Calculated properties

Calculations on a neutral In-site vacancy (V_In) (site 5 of 5) in ordered In0.625Ga0.375Te0.5Se0.5 (space group #8) (relative to the pure elements, supercell of 48 atoms) with optB88-vdW (remark: doubtful: it includes the strain energy of another functional's geometry) yield a defect formation enthalpy ΔHf of 2.82 eV.